Calculated properties

At the RPBE on r2SCAN geometries level, one impact of a neutral 25 eV Kr atom on single layer of WSe2 (incident along the normal, aimed at a point 0.1 Å from the highest W atom, on a line that passes 1.84 Å from Se at the top and 1.87 Å from Se at the top, slab at 0 K, at the moment of the greatest force on the projectile) (remark: not checked against measurements; one trajectory, not a mean) shows a potential energy change ΔE_pot from the resting slab and far-off projectile of 15.04 eV.
At the r2SCAN+rVV10 on r2SCAN geometries level, one impact of a neutral 5 eV Cl atom on free monolayer of h-BN (incident along the normal, aimed at a point 0.1 Å from the highest B atom, on a line that passes 0.10 Å from B at the top and 1.38 Å from N at the top, slab at 0 K, at the moment of the greatest force on the projectile) (remark: not checked against measurements; one trajectory, not a mean) shows a potential energy change ΔE_pot from the resting slab and far-off projectile of 2.90 eV.
According to r2SCAN+rVV10 on r2SCAN geometries, one impact of a neutral 25 eV Ar atom on Si(100)-(2×1), with one H on each dimer atom, after adding 2.5 HCl per nm² (at normal incidence, lateral offsets 0.89 Å from H (0.8 Å down from the top) and 0.40 Å from Si (2.1 Å down from the top), surface at 0 K, at F_max on the projectile) (remark: not checked against measurements; one trajectory, not a mean) has a potential energy change ΔE_pot from the resting slab and far-off projectile of 11.54 eV.
According to PBEsol on r2SCAN geometries, one impact of a neutral 35 eV Ar atom on Cl-covered Si0.5Ge0.5(100)(2×1) (two Cl per dimer, one on each atom) (θin = 0°, aimed 0.1 Å from the topmost atom, here Cl, along a line 0.10 Å from Cl 2.0 Å above the top and 0.75 Å from Ge in the top level, surface at 0 K, at peak projectile force) (remark: not checked against measurements; one trajectory, not a mean) has a potential energy change ΔE_pot from the resting slab and far-off projectile of 17.88 eV.